{"compound": "monoclinic InZnCdOF₅", "space_group": "P2₁/c", "method": "r2SCAN+rVV10", "magnetic moment [μB per atom]": 0.00}
{"compound": "tetragonal AgLaSe₂", "space_group": "P4̄2₁m", "method": "r2SCAN+rVV10", "magnetic moment [μB per atom]": 0.00}
{"compound": "hexagonal Re₂C", "space_group": "P6₃/mmc", "method": "r2SCAN", "magnetic moment [μB per atom]": 0.00}
{"compound": "Ir3Sn2Sb", "space_group": "P-62m", "method": "r2SCAN", "magnetic moment [μB per atom]": 0.00}
{"compound": "GeSe", "space_group": "C2/m", "method": "optB86b-vdW", "magnetic moment [μB per atom]": 0.00}
{"compound": "orthorhombic Cu₃K₅O₄", "space_group": "Cmcm", "method": "r2SCAN+U", "magnetic moment [μB per atom]": 0.00}
{"compound": "LiZrAlC2", "space_group": "P2/m", "method": "r2SCAN", "magnetic moment [μB per atom]": 0.00}
{"compound": "cubic Al₂RuNi", "space_group": "Fm3̄m", "method": "r2SCAN", "magnetic moment [μB per atom]": 0.00}